Calculations on a free-standing (0001) slab, 1.78 nm thick, of Co (P6$_{3}$/mmc) (9-atomic-layer-thick film) with DFT (PBEsol) yield a largest atomic magnetic moment of 1.69 μB, a lowest atomic magnetic moment (negative if opposed to the largest) of 1.56 μB and a net sum of the atomic magnetic moments (per 9-atom cell) of 14.44 μB. Calculations on a free-standing 1.1 nm thick (100) film of Mo (Im-3m) (7 atomic layers, with 10.1 N atoms/nm² adsorbed in an ordered layer on the top face) with RPBE on rescaled r²SCAN geometries yield a largest atomic magnetic moment of 0.33 μB, a lowest atomic magnetic moment (negative if opposed to the largest) of -0.02 μB and a net sum of the atomic magnetic moments (per 8-atom cell) of 0.34 μB.